| Compound | System | Theory | Remark | Quadrupole coupling C_Q of ⁶⁷Zn [MHz] |
|---|---|---|---|---|
| amorphous InGaZnO4 of low density (4.75 g/cm³) | Zn atom (bonded to 4 O; 3.76 Å from the defect) at an O vacancy (charge 0; the missing O was bonded to 2 In and 1 Ga; nearest metals Ga at 1.4 Å, In at 1.7 Å, In at 2.3 Å, Ga at 3.3 Å and Zn at 3.8 Å) | HSE06 on r2SCAN geometries | such values missed their lab check; a learned potential made the glass | -28.4 |